Simulation summary

Crystal & System & Functional & Quadrupole coupling eQVzz/h of ²⁷Al [MHz] & Field-gradient asymmetry η & Net spin on the atom (in its Voronoi cell) [electrons] & Net s spin on the atom (in its PAW sphere) [electrons] & Net p spin on the atom (in its PAW sphere) [electrons] & Net d spin on the atom (in its PAW sphere) [electrons] \\
\hline
2H-AlN & nearest-neighbor V$_{N}$–Li$_{Al}$ pair, charge +2, spin 1/2, about Cs symmetry, nucleus: Al with 4 N at 1.89 to 1.90 Å, 2.87 Å from the atom with the most spin & HSE & 1.26 & 0.79 & -0.004 & 0.001 & -0.002 & -0.001 \\
sapphire (Al$_2$O$_3$) & nearest-neighbor Mg$_{Al}$–C$_{O}$ pair, charge -1, spin 1, about C1 symmetry, nucleus: Al with 5 O at 1.85 to 1.99 Å and 1 C at 2.07 Å, 2.07 Å from the atom with the most spin & HSE & -3.66 & 0.62 & 0.063 & 0.009 & 0.021 & 0.014 \\